Compound; Space group; Functional; Calculated bandgap energy [eV]
RbCdBiBr3Cl3; P1; hybrid DFT (HSE06); 4.60